formula & symmetry & system & lab value & functional & computed band gap [eV] \\
\hline
Cu$_3$Al$_2$ & I4/mmm, tetragonal & - & Cu3Al2 (δ): band gap 0 eV (metallic, no gap) & r²SCAN-L & 0.0 \\
ZrAgAl & P-6m2, hexagonal & +0.75% uniaxial deformation along [0001] & - & r²SCAN & 0.0 \\
K$_2$PbSb$_2$ & Ibam, orthorhombic & - & - & HSE06 & 0.6 \\
Nb$_4$Rh$_4$Sn$_3$Sb & P-43m, cubic & +1% equibiaxial strain in (111), other strain components zero & - & HSE03 & 0.0 \\
MnPd$_2$Pb & Fm-3m, cubic & +2.4% equibiaxial strain in (001), other strain components zero & - & r²SCAN & 0.0 \\
zirconium germanate (ZrGeO$_4$) & Cmmm, orthorhombic & ε$_{biax}$ = -1.5% in the (010) plane & - & LDA & 1.4 \\
K$_2$NaTlI$_4$ & P2/m, monoclinic & - & - & sX-LDA & 3.7 \\
CuGaCl$_4$ & I-4, tetragonal & ε$_{biax}$ = -1% in the (001) plane & - & DD-r²SCANH & 5.6 \\
TiCoCuAl & Pmmm, orthorhombic & - & - & HLE17 & 0.0 \\
LaOsGe$_3$ & I4mm, tetragonal & - & - & optB88-vdW+U & 0.0 \\
CuCdGaS3 & Cm & -1.5% biaxial strain in the (001) plane & - & HSE06 & 1.5 \\
GaAl$_2$InPAs$_3$ & Pm, monoclinic & - & - & HISS & 2.1 \\